{"formula": "the gas-phase dissociation RuF(NH2)⁻ → Ru(NH2)⁻ + F", "xc": "ωB97M-V//ωB97X-D3(BJ)", "remark": "not checked against measurements; a ground state's spin is unsure; spin-contaminated", "dissociation energy at 0 K [eV]": 5.81}
{"formula": "gas-phase dissociation SiEtCl3⁺ → SiCl3⁺ + C2H5", "xc": "ωB97M-V//ωB97X-D3(BJ)", "remark": "not checked against measurements", "dissociation energy at 0 K [eV]": 1.55}
{"formula": "the gas-phase dissociation ClCN⁻ → CN + Cl⁻", "case": "parent molecule: cyanogen chloride", "xc": "ωB97M-V//ωB97X-D3(BJ)", "remark": "not checked against measurements", "dissociation energy at 0 K [eV]": 2.00}
{"formula": "the gas-phase dissociation Ti(O)H2⁺ (rearranged) → Ti(O)H + H⁺", "xc": "ωB97M-V//ωB97X-D3(BJ)", "remark": "not checked against measurements; unsure, as CCSD(T) disagrees", "dissociation energy at 0 K [eV]": 9.02}
{"formula": "bond cleavage in gaseous HfCl3⁻ yielding HfCl2⁻ and a neutral Cl atom", "xc": "ωB97M-V//ωB97X-D3(BJ)", "remark": "not checked against measurements", "dissociation energy at 0 K [eV]": 5.13}
{"formula": "gas-phase dissociation Ru(MeCp)⁻ → Ru + MeCp⁻", "xc": "ωB97M-V//ωB97X-D3(BJ)", "remark": "not checked against measurements; a ground state's spin is unsure; an atom's spin-orbit lowering may be too small", "dissociation energy at 0 K [eV]": 2.02}
{"formula": "gas-phase dissociation MgH(NHMe)⁻ → MgH + NHMe⁻", "xc": "ωB97M-V//ωB97X-D3(BJ)", "remark": "not checked against measurements", "dissociation energy at 0 K [eV]": 2.93}
{"formula": "bond cleavage in gaseous SiF2Cl⁻ yielding SiFCl⁻ and a neutral F atom", "xc": "ωB97M-V//ωB97X-D3(BJ)", "remark": "not checked against measurements", "dissociation energy at 0 K [eV]": 6.50}